## beta-Si3N4 in P63/m, Al on Si's site next to C on N's site, charge +1, spin 1/2, on the N site with 3 Si at a mean 1.73 Å, about C1 symmetry, nucleus: Si with 4 N at 1.70 to 1.90 Å, 2.72 Å from the atom with the most spin
PBEsol on HSE06 geometries results
remark: the isotropic part lacks core polarization
isotropic ²⁹Si hyperfine coupling a: -14.9 MHz
axial ²⁹Si hyperfine coupling b (A∥ = a + 2b): -1.92 MHz

## Ru(0001), with a quarter layer of O in hcp hollows (2×2), surface Ru atom (bonded to 9 Ru, and to I of the adsorbate; 1.2 Å below the adsorbate-free surface's top heavy atom; one of 2 alike) beside intact adsorbed TiI4, coverage 0.99 per nm²
PBEsol ΔSCF on r²SCAN+rVV10 geometries results
remark: its lab check passed, but had no case like this; partly dissociated, with a bond stretched by over 18%; at best metastable, as a reacted form is lower; a bond of the surface opens
core-level Ru 3d5/2 binding energy (from the Fermi level, calibrated to one measured line): 279.61 eV
core-level Ru 3d5/2 binding-energy shift (relative to the substrate's own line): -0.38 eV

## WAl$_5$ in P6$_3$22, (10$\bar{1}$2)-oriented surface, outer planes as cut: AlW/Al2/Al2/Al2 at depths of 0.0/0.5/1.0/1.5 Å
RPBE//rev-vdW-DF2 results
remark: not checked against measurements
surface energy (at mid-range chemical potentials): 1.93 J/m²

## one H atom captured in an O vacancy in a-InGaSnO_x (In:Ga:Sn = 4:1:1), charge +1, H coordinated by Ga at 1.66 Å and In at 2.13 Å, nearest-neighbour O of H at 2.74 Å
r2SCAN results
remark: a learned potential made the glass; this method's wavenumbers just missed their lab check
highest harmonic wavenumber of H: 1489 cm-1
Bader charge of H: -0.45 e

## Zr(NMe2)4 adsorbed on amorphous Al2O3 with 7.2 F per nm², coverage 0.45 per nm², intact
r²SCAN+rVV10 results
remark: one small patch, and a learned potential made the glass; the surface is metastable, as it has a lower form; a bond of the surface opens
deformation energy of the surface: 2.61 eV
deformation energy of the adsorbate: 1.91 eV
interaction energy of the deformed adsorbate and surface: -7.66 eV
nonlocal dispersion term of the adsorption energy: -0.83 eV

## one N atom replacing one O atom in a-InGaZnO$_4$ at a reduced density of 4.75 g/cm³, on a threefold O site with Ga (1.83, 1.85 Å) and Zn (1.90 Å) neighbors in the defect-free host, Fermi energy at the conduction band edge, with respect to ½N$_2$ and ½O$_2$
r2SCAN results
remark: a learned potential made the glass; not checked against measurements, and a related check on crystals missed; a single hole may be bound too weakly; one site in one model
formation energy (charge 0): 4.62 eV

## β-gallium sesquioxide, vacancy on the Ga sublattice, charge +2, spin 3/2, on the Ga site with 4 O at a mean 1.84 Å, about C1 symmetry, nucleus: Ga with 6 O at 1.92 to 2.09 Å, 2.0 Å from the atom with the most spin
r²SCAN on HSE06 geometries results
remark: a lower, rearranged state exists; the state is in doubt; the ground state is unsure
quadrupole coupling eQVzz/h of ⁶⁹Ga: 11.4 MHz
net spin on the atom (in its Voronoi cell): -0.008 electrons

## an isolated pair of neutral Ga and Mo atoms, lowest electronic state found, relative to the separate atoms
scalar-relativistic LDA results
remark: not checked against measurements
interaction energy (0.7 Å apart): 595.5 eV
interaction energy (0.8 Å apart): 352.8 eV
interaction energy (0.9 Å apart): 219.4 eV
interaction energy (1 Å apart): 139.4 eV
interaction energy (1.1 Å apart): 89.14 eV
interaction energy (1.2 Å apart): 57.19 eV

## reaction Ta(N(CH3)2)2(NH2)* → Ta(N(CH3)2)2(NH)* + H* on N-terminated ε-TaN(10-11)
optB88-vdW//rev-vdW-DF2 results
remark: the same calculation in rev-vdW-DF2 missed its lab check
activation barrier from the adsorbed reactant: 0.91 eV

## rutile TiO$_2$ codoped with 1 Ga_Ti and 1 Sb_Ti per 8 f.u., lowest-energy ordering found, stress-free Imm2 structure, ideal rutile setting with a ≤ b, clamped single-domain response at 0 K
LDA results
remark: the same calculation in r2SCAN+rVV10 missed its lab check; undoped rutile TiO2 comes out much too soft
mean static permittivity: 110
static permittivity along a: 109
static permittivity along b: 109
static permittivity along c: 111

## GaP in F-43m, Ge on P's site at the intrinsic stacking fault on (111), charge -1, relative to its site in the bulk on the polar fault's lower-energy side
r²SCAN (VASP) results
remark: not checked against measurements; uncertain by about 0.005 eV from the potential step across the fault
site energy (0.4 Å from the fault's middle towards the anion face, in hexagonal stacking): -0.001 eV
site energy (2.8 Å from the fault's middle towards the cation face, in hexagonal stacking): -0.006 eV
site energy (3.6 Å from the fault's middle towards the anion face, in cubic stacking): 0.004 eV
site energy (5.9 Å from the fault's middle towards the cation face, in cubic stacking): -0.001 eV
site energy (9.9 Å from the fault's middle towards the anion face, in cubic stacking): 0.003 eV

## freestanding HfO$_2$ membrane with (101) faces and 6 cation layers, derived from the tetragonal P42/nmc polymorph, Miller indices based on a 3.6 × 3.6 × 5.2 Å unit cell, unpassivated, 2 Al_Hf + 1 V_O per 45 Å² cell, Al in the first subsurface cation layer
one-shot HSE06 on r²SCAN+rVV10 orbitals and geometries results
remark: the same calculation in r2SCAN+rVV10 missed its lab check; the doped film is only metastable; the doped film is only metastable with the dopants in the middle
segregation energy from the film's middle (negative if favorable): -0.601 eV per Al

## GaAs (gallium monoarsenide), Si atom occupying a Ga lattice site, +1 charge state, 1 × 10²⁰ defects per cm³, excluding phonon scattering by free carriers
r²SCAN + T-matrix and Boltzmann transport results
remark: this method missed its lab check on dopants that give free carriers; the defect's scattering is probably a little low
lattice thermal conductivity at 300 K (free paths limited by boundaries to 20 nm): 6.31 W/(m K)
lattice thermal conductivity at 300 K (free paths limited by boundaries to 100 nm): 13.4 W/(m K)
lattice thermal conductivity at 300 K (free paths limited by boundaries to 1000 nm): 24.9 W/(m K)

## gas-phase reaction HfCpCl3 + SiH3NHSiH3 → Hf(N(SiH3)2)Cl3 + CpH, second reactant: a molecular model of an imide bridge; surface modeled: silicon nitride
PBE0-D3(BJ)//ωB97X-D3(BJ) results
remark: not checked against measurements; another of the model's groups binds in the highest saddle, which may lie too low
activation enthalpy at 298 K (from separated reactants, singlet path): 104.3 kJ/mol

## atomic N adsorbed on α-cristobalite SiO2(101) with 4.9 single silanols per nm², coverage of 0.61 nm⁻²
ωB97M-V//r²SCAN+rVV10 results
remark: the same calculation in r2SCAN+rVV10 missed its lab check; at best metastable, as a reacted form is lower in r2SCAN+rVV10; a bond of the surface opens
adsorption energy (negative if bound): -0.18 eV
adsorption energy (against half a free N2 molecule): 4.83 eV

## Al-doped ferromagnetic Ni(100) (one Ni site substituted, 3.4 Å below the surface)
rev-vdW-DF2 results
height of Al above the clean surface's top atoms: -3.43 Å
displacement of Al from the lattice site: 0.02 Å
distance from Al to the nearest Ni: 2.47 Å
Bader charge of Al: 1.93 e
change in the slab's magnetic moment: -2.4 μB
largest displacement of a host atom: 0.05 Å

## Heusler ScNi$_2$Ga
LAK results
remark: not checked against measurements
Fermi surface area summed over both spins: 34.8 Å⁻²
mean Fermi velocity: 4.94 ×10⁵ m/s
density of states at the Fermi level: 0.598 states/(eV atom)

## amorphous In-Ga-Zn oxide (In:Ga:Zn = 1:1:2), O atom (bonded to 2 Ga and 1 Zn; to 1 In, 1 Ga and 2 Zn without the defect; 1.58 Å from the defect) at an O vacancy (charge +2; the missing O was bonded to 2 Ga and 1 Zn; nearest metals Ga at 1.7 Å, Zn at 1.9 Å, Ga at 1.9 Å, Zn at 3.3 Å and In at 3.3 Å)
HSE06 on r²SCAN geometries results
remark: such values missed their lab check; a learned potential made the glass; the structure isn't a minimum in HSE06; includes a lasting rearrangement of the glass
quadrupole coupling C_Q of ¹⁷O: 4.79 MHz

## β-TiCu$_4$, r²SCAN meta-GGA geometry, axes labelled c, a, b from longest to shortest
LAK results
ballistic conductance per area (across the (001) plane): 0.399 ×10¹⁵ S/m²
ballistic conductance per area (across the (100) plane): 0.436 ×10¹⁵ S/m²
ballistic conductance per area (across the (010) plane): 0.574 ×10¹⁵ S/m²
ballistic conductance per area (across the (110) plane): 0.521 ×10¹⁵ S/m²
ballistic conductance per area (across the (101) plane): 0.428 ×10¹⁵ S/m²
ballistic conductance per area (across the (011) plane): 0.551 ×10¹⁵ S/m²

## bare Co(0001), full inhibitor layer of butanal (bound by butanal → C4H7O* + ½ H2), 1.47 nm² cell, 6.1 molecules per nm²
RPBE//r²SCAN+rVV10 results
remark: r2SCAN+rVV10 missed its lab check on layers' densities and losses
mean reaction energy per molecule: 0.71 eV
reaction energy of putting back the most weakly held molecule: 1.26 eV

## bare Ag(111), ordered monolayer of the thiol C2H6S (R-SH → RS* + ½ H2, R = ethyl), 5.56 molecules per nm², 2 per cell
r²SCAN+rVV10 on rev-vdW-DF2 geometries results
remark: not checked against measurements
work function of the uncoated surface: 4.53 eV

## Cu(CF3C(O)CC(CF3)O)(cod) adsorbed on Al-terminated θ-CuAl2(001), cod: 1,5-cyclooctadiene
RPBE//rev-vdW-DF2 results
remark: the same calculation in rev-vdW-DF2 missed its lab check; some starts fell apart, so it may be short-lived
formation energy (against Cu(s), CH4(g), H2O(g), HF(g) and H2(g)): 20.78 eV

## GaN(0001), with OH on three in four of the top Ga atoms and H2O on the rest, after adsorbing 7.6 HCl per nm², 1.05 nm² cell
r²SCAN+rVV10 results
remark: a rebuilt layer, which a real surface needn't reach; from a provisional projection; the polar slab has an unscreened field; the starting surface has a lower form
mean ICOHP of the intact back bonds to Ga before the modification (surface N bonded to 1 H of the added atoms): -5.78 eV
mean ICOHP of the intact back bonds to Ga after the modification (surface N bonded to 1 H of the added atoms): -5.50 eV

## a-In–Ga–Zn–O with cation ratio In:Ga:Zn = 2:1:2, O atom (bonded to 1 In, 1 Ga and 1 Zn; 1.77 Å from the defect) at interstitial H (charge +1; as a hydroxyl; nearest metals Zn at 2.4 Å, In at 2.5 Å, Ga at 2.5 Å, Ga at 2.5 Å and Zn at 2.6 Å)
LAK on r²SCAN geometries results
remark: such values missed their lab check; a learned potential made the glass; the sign means little, as η is near 1
quadrupole coupling C_Q of ¹⁷O: -1.76 MHz

## Cu$_3$Al in Pmmn, 0.2 at.% off stoichiometry on the Cu-rich side, lattice constants a < b
r²SCAN + transition-state theory with r²SCAN vibrations results
remark: this method missed its lab check on diffusion in compounds; leaves out a mechanism that could be faster; a lower path may exist
Arrhenius activation energy at 300 °C of the net-transport (not tracer) diffusivity of Al (along a): 2.37 eV
log10 of the net-transport (not tracer) diffusivity of Al in cm²/s at 100 °C (along a): -31.7
log10 of the net-transport (not tracer) diffusivity of Al in cm²/s at 300 °C (along a): -21.6
log10 of the net-transport (not tracer) diffusivity of Al in cm²/s at 400 °C (along a): -18.4
prefactor of the net-transport (not tracer) diffusivity of Al (along a): 0.2 cm²/s
activation volume of the net-transport (not tracer) diffusivity of Al (along a): 0.93 atomic volumes

## the gas-phase dissociative ionization e⁻ + HNSi → SiN⁺ + H + 2 e⁻, parent molecule: iminosilylene
B2GP-PLYP-D3(BJ)//ωB97X-D3(BJ) results
remark: not checked against measurements
thermochemical threshold energy at 0 K: 15.37 eV

## adsorbate-free Si(100) with dimers buckled in a p(2×2) pattern relative to a-HfO$_2$ (OH coverage 6.7 nm⁻²), initial uptake of PCl3 with no inhibitor, precursor supplied at 10 Pa
transition-state theory on rev-vdW-DF2//r²SCAN+rVV10 (no better than guessing on published processes) results
remark: this method missed its lab check on sticking probabilities; first steps on ideal surfaces, not a film's selectivity; one patch of a glass that a learned potential made; this approach missed its lab check on selectivity; uptake on bare Si may be too high
log10 of the uptake rate on bare Si over that on HfO2 (400 °C): 4.3
log10 of the uptake rate on bare Si over that on HfO2 (500 °C): 4.4
log10 of the uptake rate on bare Si over that on HfO2 (600 °C): 4.2

## amorphous SiBCN (hydrogen content 8 at.%, cell composition Si$_{28}$B$_{24}$N$_{54}$C$_8$H$_{10}$), one H2O molecule, at rest in the deepest energy well of a single cell, centered 2.28 Å from the closest atom of the undisturbed matrix, with a closest contact of 2.20 Å between O and Si
r²SCAN+rVV10 results
remark: the glass is a bond-switching model; for the intact gas, which may also react with the glass
harmonic wavenumber of the guest with the glass held still (highest mode): 3740 cm-1
harmonic wavenumber of the guest with the glass held still (2nd highest mode): 3640 cm-1
harmonic wavenumber of the guest with the glass held still (3rd highest mode): 1600 cm-1
harmonic wavenumber of the guest with the glass held still (4th highest mode): 610 cm-1
harmonic wavenumber of the guest with the glass held still (5th highest mode): 500 cm-1
harmonic wavenumber of the guest with the glass held still (6th highest mode): 310 cm-1

## the gas-phase ion-pair formation e⁻ + IrCp(CO)(NMe3) → IrCp(CO)⁻ + NMe3⁺ + e⁻
r²SCAN-D4//ωB97X-D3(BJ) results
remark: not checked against measurements
thermochemical threshold energy at 0 K: 7.47 eV

## Al (aluminium) in Fm$\bar{3}$m, cleavage through a sheet of Li on Al sites in the (111) plane, Li coverage 3.63 atoms nm⁻² or 1 per 4 primitive 1×1 cells, no net cell charge, cleavage through a 2.30 Å interlayer gap, Li on the relaxed free surface after separation
r2SCAN results
work function (of the face with Li): 3.87 eV

## Nb$_2$O$_5$ in non-crystalline form, reaction Nb-O + H2O → Nb-OH + H-O of one molecule with one Nb-O bond, single site chosen for a low-energy TS and product: bond length 1.86 Å, Nb under attack bound to 5 O, departing O bound to 2 Nb with a bond angle of 110°
r²SCAN+rVV10 results
remark: barely checked against measurements; a learned potential made the glass; other bonds change too; probably about 0.2 eV too low, to judge by coupled cluster on molecules; the search is unsure in glasses with a metal; the attacked bond doesn't fully break
activation barrier (from the molecule's lowest state beside the bond): 0.72 eV

## P at the coincidence interface of Rh(111) with O-terminated α-quartz SiO2(0001), one solute atom per 0.81 nm², matched at 13:4 surface cells, rotated by 13.9°, SiO2 strained by -1.5% and -1.5%
r2SCAN results
remark: not checked against measurements; an idealized interface, with no sites tried inside the SiO2; a lower, rearranged form isn't counted
segregation energy from a substitutional site in bulk Rh (negative if bound) (most stable site): -1.44 eV